Task: estimate the rev-vdW-DF2 result for the band of the Hf-N stretch of N bonded to two C and Hf (mixed with the rock of CH3 bonded to N; one mode per cell) at the reacting site after the step O-Hf(C5H5)(NMe2)2* → O-HfH(C5H5)(NMe2)* + MeN=CH2 (earlier: HfCp(NMe2)3 binds at O-H and loses NMe2 as HNMe2) on SiO2(101) (α-cristobalite, 4.9 single silanols/nm²) (A_cell = 1.6 nm²) (remark: the product may have lower forms).
Answer: mean length of the stretching bonds 2.013 Å